formula & space group & system & method & mean atomic volume [Å^3/atom] \\
\hline
GaAlS$_{3}$ & Cc, monoclinic & (001) in-plane biaxial strain of -1.5% & r2SCAN & 21.3 \\
Cu$_{2}$MgSiO$_{4}$ & P$\bar{3}$m1, trigonal & - & SevenNet-0 (machine-learned potential) & 10.9 \\
ordered CuS$_{0.5}$Se$_{0.5}$ & P$\bar{6}$m2, hexagonal & - & r2SCAN+rVV10 & 15.6 \\
epsilon-InSe & P-6m2 & - & CHGNet 0.3.0+D3(BJ) (machine-learned potential) & 29.1 \\